DFT results

We ran r2SCAN on triclinic TiZrS4Br3Cl [P1] (remark: doubtful: it includes the strain energy of another functional's geometry) and found that its energy of mixing from Zr2S4Br3Cl and Ti2S4Br3Cl in the P1 structure is 4.298 meV/atom.